First-principles data

Compound & Symmetry & Case & Method & Remark & Calculated minimum direct band gap [eV] \\
\hline
SnSi2Ge2 & No. 8 & at 1.5 GPa & DFT-LDA & doubtful: the k-points may have missed a band edge, or a crossing of bands & 0.453 \\
GeSi7 & No. 25 & uniaxial strain ε = +2% along [001] & HSE & - & 1.374 \\